Simulation summary

Holes in La2BiO5 [P21/c] was studied in r2SCAN+SOC (remark: The undoped crystal's own electrons and holes change the coefficient by 10 μV/K or more up to 10²⁰ per cm³ at 300 K, up to 10²⁰ at 600 K and up to 10²¹ at 900 K, and the second set's often at heavier doping and lower temperature too. Those values, of which some even have their sign reversed, hang on the gap, and on giving electrons and holes the same relaxation time. r2SCAN usually makes a gap too narrow. HSE06 gives these bands a gap of 0.11 eV), where its thermopower at 900 K for a doping level of 1e+18 cm⁻³ equals -2 μV K⁻¹, its thermopower at 900 K for a doping level of 1e+19 cm⁻³ equals 0 μV K⁻¹, its thermopower at 900 K for a doping level of 1e+20 cm⁻³ equals 14 μV K⁻¹ and its thermopower at 900 K for a doping level of 1e+21 cm⁻³ equals 64 μV K⁻¹.
Within HSE06+SOC, electron transport in monoclinic BiGaCl4 [C2/c] is found to have a thermopower at 900 K for a doping level of 1e+18 cm⁻³ of -692 μV K⁻¹, a thermopower at 900 K for a doping level of 1e+19 cm⁻³ of -493 μV K⁻¹, a thermopower at 900 K for a doping level of 1e+20 cm⁻³ of -295 μV K⁻¹ and a thermopower at 900 K for a doping level of 1e+21 cm⁻³ of -100 μV K⁻¹.
Electron transport in orthorhombic NaAlF4 [Cmcm] was studied in HSE06+SOC, where its thermopower at 900 K for a doping level of 1e+18 cm⁻³ equals -565 μV K⁻¹, its thermopower at 900 K for a doping level of 1e+19 cm⁻³ equals -368 μV K⁻¹ and its thermopower at 900 K for a doping level of 1e+20 cm⁻³ equals -181 μV K⁻¹.
Within HSE06+SOC, electron transport in tetragonal Ag2ZnSiO4 [I-4] is found to have a thermopower at 900 K for a doping level of 1e+18 cm⁻³ of -506 μV K⁻¹, a thermopower at 900 K for a doping level of 1e+19 cm⁻³ of -310 μV K⁻¹ and a thermopower at 900 K for a doping level of 1e+20 cm⁻³ of -134 μV K⁻¹.
Within r2SCAN+SOC, free holes in tetragonal In2TeS4 [I4/m] is found to have a thermopower at 900 K for a doping level of 1e+18 cm⁻³ of 808 μV K⁻¹, a thermopower at 900 K for a doping level of 1e+19 cm⁻³ of 610 μV K⁻¹, a thermopower at 900 K for a doping level of 1e+20 cm⁻³ of 411 μV K⁻¹ and a thermopower at 900 K for a doping level of 1e+21 cm⁻³ of 209 μV K⁻¹.
Within r2SCAN+SOC, free holes in monoclinic YAs3O9 [Cc] (remark: The holes are so heavy that they may hop rather than move in bands, which the calculation assumes) is found to have a thermopower at 900 K for a doping level of 1e+18 cm⁻³ of 801 μV K⁻¹, a thermopower at 900 K for a doping level of 1e+19 cm⁻³ of 603 μV K⁻¹, a thermopower at 900 K for a doping level of 1e+20 cm⁻³ of 404 μV K⁻¹ and a thermopower at 900 K for a doping level of 1e+21 cm⁻³ of 205 μV K⁻¹.
Within r2SCAN+SOC, holes in LiInRh4O8 [F-43m] (remark: The undoped crystal's own electrons and holes change the coefficient by 10 μV/K or more up to 10¹⁸ per cm³ at 600 K and up to 10²⁰ at 900 K, and the second set's often at heavier doping and lower temperature too. Those values, of which some even have their sign reversed, hang on the gap, and on giving electrons and holes the same relaxation time. r2SCAN usually makes a gap too narrow. HSE06 gives these bands a gap of 2.36 eV) is found to have a thermopower at 900 K for a doping level of 1e+18 cm⁻³ of -464 μV K⁻¹, a thermopower at 900 K for a doping level of 1e+19 cm⁻³ of 126 μV K⁻¹, a thermopower at 900 K for a doping level of 1e+20 cm⁻³ of 487 μV K⁻¹ and a thermopower at 900 K for a doping level of 1e+21 cm⁻³ of 300 μV K⁻¹.
Electron transport in monoclinic Cd2Sn2Sb3P [C2] was studied in HSE06+SOC, where its thermopower at 900 K for a doping level of 1e+18 cm⁻³ equals -157 μV K⁻¹ and its thermopower at 900 K for a doping level of 1e+19 cm⁻³ equals -144 μV K⁻¹.
Within HSE06+SOC, electron transport in monoclinic CaGaSbO5 [C2/c] is found to have a thermopower at 900 K for a doping level of 1e+18 cm⁻³ of -505 μV K⁻¹, a thermopower at 900 K for a doping level of 1e+19 cm⁻³ of -309 μV K⁻¹ and a thermopower at 900 K for a doping level of 1e+20 cm⁻³ of -134 μV K⁻¹.
Electron transport in FeSi-type PdGa was studied in r2SCAN+SOC (remark: The undoped crystal's own electrons and holes change the coefficient by 10 μV/K or more up to 10²¹ per cm³ at 300 K, up to 10²¹ at 600 K and up to 10²¹ at 900 K, and the second set's often at heavier doping and lower temperature too. Those values, of which some even have their sign reversed, hang on the overlap, and on giving electrons and holes the same relaxation time. HSE06 gives these bands no gap), where its thermopower at 900 K for a doping level of 1e+18 cm⁻³ equals 20 μV K⁻¹, its thermopower at 900 K for a doping level of 1e+19 cm⁻³ equals 20 μV K⁻¹, its thermopower at 900 K for a doping level of 1e+20 cm⁻³ equals 20 μV K⁻¹ and its thermopower at 900 K for a doping level of 1e+21 cm⁻³ equals 18 μV K⁻¹.
Within HSE06+SOC, free holes in orthorhombic La2TeO6 [P2_12_12_1] (remark: The holes are so heavy that they may hop rather than move in bands, which the calculation assumes) is found to have a thermopower at 900 K for a doping level of 1e+18 cm⁻³ of 831 μV K⁻¹, a thermopower at 900 K for a doping level of 1e+19 cm⁻³ of 632 μV K⁻¹, a thermopower at 900 K for a doping level of 1e+20 cm⁻³ of 434 μV K⁻¹ and a thermopower at 900 K for a doping level of 1e+21 cm⁻³ of 235 μV K⁻¹.
Electrons in Ba3SrMo4O16 [P1] was studied in HSE06+SOC, where its thermopower at 900 K for a doping level of 1e+18 cm⁻³ equals -789 μV K⁻¹, its thermopower at 900 K for a doping level of 1e+19 cm⁻³ equals -591 μV K⁻¹, its thermopower at 900 K for a doping level of 1e+20 cm⁻³ equals -393 μV K⁻¹ and its thermopower at 900 K for a doping level of 1e+21 cm⁻³ equals -202 μV K⁻¹.
Within r2SCAN+SOC, electrons in Li2UO4 [Pnma] (remark: The electrons are so heavy that they may hop rather than move in bands, which the calculation assumes) is found to have a thermopower at 900 K for a doping level of 1e+18 cm⁻³ of -857 μV K⁻¹, a thermopower at 900 K for a doping level of 1e+19 cm⁻³ of -668 μV K⁻¹, a thermopower at 900 K for a doping level of 1e+20 cm⁻³ of -469 μV K⁻¹ and a thermopower at 900 K for a doping level of 1e+21 cm⁻³ of -268 μV K⁻¹.
Within r2SCAN+SOC, electron transport in orthorhombic Ca2MgAsP [Cmc2_1] is found to have a thermopower at 900 K for a doping level of 1e+18 cm⁻³ of -588 μV K⁻¹, a thermopower at 900 K for a doping level of 1e+19 cm⁻³ of -392 μV K⁻¹, a thermopower at 900 K for a doping level of 1e+20 cm⁻³ of -211 μV K⁻¹ and a thermopower at 900 K for a doping level of 1e+21 cm⁻³ of -99 μV K⁻¹.
Within HSE06+SOC, free holes in monoclinic ordered Sr1.25Ca0.75Si [Pm] is found to have a thermopower at 900 K for a doping level of 1e+18 cm⁻³ of 95 μV K⁻¹, a thermopower at 900 K for a doping level of 1e+19 cm⁻³ of 487 μV K⁻¹, a thermopower at 900 K for a doping level of 1e+20 cm⁻³ of 309 μV K⁻¹ and a thermopower at 900 K for a doping level of 1e+21 cm⁻³ of 137 μV K⁻¹.
Free holes in orthorhombic ordered BaSe0.8S0.2 [Immm] was studied in HSE06+SOC, where its thermopower at 900 K for a doping level of 1e+18 cm⁻³ equals 721 μV K⁻¹, its thermopower at 900 K for a doping level of 1e+19 cm⁻³ equals 523 μV K⁻¹, its thermopower at 900 K for a doping level of 1e+20 cm⁻³ equals 328 μV K⁻¹ and its thermopower at 900 K for a doping level of 1e+21 cm⁻³ equals 158 μV K⁻¹.
Within r2SCAN+SOC, electron transport in monoclinic Cu2CdSnTe3Se [Cm] (remark: The undoped crystal's own electrons and holes change the coefficient by 10 μV/K or more up to 10¹⁹ per cm³ at 300 K, up to 10¹⁹ at 600 K and up to 10²⁰ at 900 K, and the second set's often at heavier doping and lower temperature too. Those values hang on the gap, and on giving electrons and holes the same relaxation time. r2SCAN usually makes a gap too narrow. HSE06 gives these bands a gap of 0.51 eV) is found to have a thermopower at 900 K for a doping level of 1e+18 cm⁻³ of -49 μV K⁻¹, a thermopower at 900 K for a doping level of 1e+19 cm⁻³ of -70 μV K⁻¹ and a thermopower at 900 K for a doping level of 1e+20 cm⁻³ of -125 μV K⁻¹.
Within r2SCAN+SOC, free holes in monoclinic Ca5MgSe6 [C2/m] is found to have a thermopower at 900 K for a doping level of 1e+18 cm⁻³ of 644 μV K⁻¹, a thermopower at 900 K for a doping level of 1e+19 cm⁻³ of 446 μV K⁻¹, a thermopower at 900 K for a doping level of 1e+20 cm⁻³ of 254 μV K⁻¹ and a thermopower at 900 K for a doping level of 1e+21 cm⁻³ of 104 μV K⁻¹.
Within r2SCAN+SOC, electron transport in monoclinic Y2MgZrO6 [P2_1/c] is found to have a thermopower at 900 K for a doping level of 1e+18 cm⁻³ of -709 μV K⁻¹, a thermopower at 900 K for a doping level of 1e+19 cm⁻³ of -511 μV K⁻¹, a thermopower at 900 K for a doping level of 1e+20 cm⁻³ of -316 μV K⁻¹ and a thermopower at 900 K for a doping level of 1e+21 cm⁻³ of -143 μV K⁻¹.
Electron transport in ullmannite-type IrSbSe [P2_13] was studied in r2SCAN+SOC (remark: The undoped crystal's own electrons and holes change the coefficient by 10 μV/K or more up to 10¹⁸ per cm³ at 900 K, and the second set's often at heavier doping and lower temperature too. Those values hang on the gap, and on giving electrons and holes the same relaxation time. r2SCAN usually makes a gap too narrow. HSE06 gives these bands a gap of 1.82 eV), where its thermopower at 900 K for a doping level of 1e+18 cm⁻³ equals -787 μV K⁻¹, its thermopower at 900 K for a doping level of 1e+19 cm⁻³ equals -612 μV K⁻¹, its thermopower at 900 K for a doping level of 1e+20 cm⁻³ equals -414 μV K⁻¹ and its thermopower at 900 K for a doping level of 1e+21 cm⁻³ equals -220 μV K⁻¹.
Electron transport in trigonal CaZrTeO6 [P-31c] was studied in r2SCAN+SOC, where its thermopower at 900 K for a doping level of 1e+18 cm⁻³ equals -695 μV K⁻¹, its thermopower at 900 K for a doping level of 1e+19 cm⁻³ equals -497 μV K⁻¹, its thermopower at 900 K for a doping level of 1e+20 cm⁻³ equals -300 μV K⁻¹ and its thermopower at 900 K for a doping level of 1e+21 cm⁻³ equals -109 μV K⁻¹.
Free holes in trigonal BaSr2Sb2 [P-3m1] was studied in HSE06+SOC, where its thermopower at 900 K for a doping level of 1e+18 cm⁻³ equals 690 μV K⁻¹, its thermopower at 900 K for a doping level of 1e+19 cm⁻³ equals 493 μV K⁻¹, its thermopower at 900 K for a doping level of 1e+20 cm⁻³ equals 300 μV K⁻¹ and its thermopower at 900 K for a doping level of 1e+21 cm⁻³ equals 135 μV K⁻¹.
Free holes in orthorhombic PbS [Pnma] was studied in r2SCAN+SOC (remark: The undoped crystal's own electrons and holes change the coefficient by 10 μV/K or more up to 10¹⁸ per cm³ at 900 K, and the second set's often at heavier doping and lower temperature too. Those values hang on the gap, and on giving electrons and holes the same relaxation time. r2SCAN usually makes a gap too narrow. HSE06 gives these bands a gap of 1.31 eV), where its thermopower at 900 K for a doping level of 1e+18 cm⁻³ equals 641 μV K⁻¹, its thermopower at 900 K for a doping level of 1e+19 cm⁻³ equals 487 μV K⁻¹, its thermopower at 900 K for a doping level of 1e+20 cm⁻³ equals 300 μV K⁻¹ and its thermopower at 900 K for a doping level of 1e+21 cm⁻³ equals 154 μV K⁻¹.
Free holes in trigonal Sm2O2(CN2) [P-3m1] was studied in r2SCAN+SOC, where its thermopower at 900 K for a doping level of 1e+18 cm⁻³ equals 849 μV K⁻¹, its thermopower at 900 K for a doping level of 1e+19 cm⁻³ equals 651 μV K⁻¹, its thermopower at 900 K for a doping level of 1e+20 cm⁻³ equals 452 μV K⁻¹ and its thermopower at 900 K for a doping level of 1e+21 cm⁻³ equals 256 μV K⁻¹.